MACE-MPA-0 (machine-learned potential) run on Co4Pd4Ni (I4/mmm) finished: arithmetic mean of the Voigt and Reuss shear moduli = 78.40 GPa, Hill Young's modulus EH = 204.5 GPa, c11 = 281.4 GPa, c12 = 89.61 GPa, c13 = 144.8 GPa, c33 = 248.9 GPa
MACE-MPA-0 (machine-learned potential) run on Mn2Ir4GaAl (P4/mmm) finished: arithmetic mean of the Voigt and Reuss shear moduli = 77.31 GPa, Hill Young's modulus EH = 209.7 GPa, c11 = 390.5 GPa, c12 = 115.4 GPa, c13 = 222.3 GPa, c33 = 282.4 GPa
MACE-MPA-0 (machine-learned potential) run on Nb2AuAl3 (R-3m), on the lattice of Nb2NiAl3 finished: arithmetic mean of the Voigt and Reuss shear moduli = 116.7 GPa, Hill Young's modulus EH = 302.7 GPa, c11 = 389.5 GPa, c12 = 136.9 GPa, c13 = 190.6 GPa, c33 = 446.9 GPa
PET-MAD-S 1.6 (machine-learned potential) run on Ti2WB2 (P4/mbm) finished: arithmetic mean of the Voigt and Reuss shear moduli = 152.4 GPa, Hill Young's modulus EH = 367.1 GPa, c11 = 425.8 GPa, c12 = 100.3 GPa, c13 = 110.4 GPa, c33 = 368.5 GPa